Compound & Symmetry & Case & Theory & Bulk modulus [GPa] \\
\hline
AgKO$_2$ & Pmmm, no. 47 & - & r2SCAN+rVV10 & 60 \\
Zn$_2$CuPd$_2$Na & Cmmm, no. 65 & - & DFT (r2SCAN) & 92 \\
LiThCu2P2 & P-3m1 & - & DFT (r2SCAN) & 61 \\
VO$_2$H & Pna2$_1$, no. 33 & - & r2SCAN+rVV10 & 164 \\
CoReSi & Cmcm, no. 63 & - & DFT (r2SCAN) & 322 \\
ZnNi$_3$Ti$_3$Si$_2$ & P$\bar{6}$2m, no. 189 & - & DFT (r2SCAN) & 172 \\
Fe$_3$Sb$_2$S$_4$ & P2$_1$/c, no. 14 & - & DFT (PBE) & 112 \\
PdRb$_2$C$_2$ & P$\bar{3}$m1, no. 164 & - & r2SCAN+rVV10 & 37 \\
NiFeP$_4$ & P2$_1$, no. 4 & - & DFT (r2SCAN) & 166 \\
Pt$_3$V & P6$_3$/mmc, no. 194 & NM calculation & DFT (PBE) & 248 \\
ScPtIn & P-62m & no spin & DFT (r2SCAN) & 120 \\
Os$_3$As$_2$P$_4$ & P2/m, no. 10 & - & DFT (r2SCAN) & 207 \\